DFT results

InN4Sr8 (space group R-3m, rhombohedral) by r2SCAN → formation energy -0.62 eV per atom
Te2SeSO8 (space group Cm), -0.8% uniaxial strain along [100] by PBEsol → volume 14.9 Å³ per atom